Sc2V2O7 (space group #12), spins ferromagnetic / LDA+U / largest spin moment on one atom: 1.090 μB